r²SCAN+rVV10 gives AgMo(PO4)F2 (#2) a formation energy per atom of -2.06 eV/atom.

r²SCAN+U predicts that Cu2SnO4 (#141) has a formation energy per atom of -1.16 eV/atom.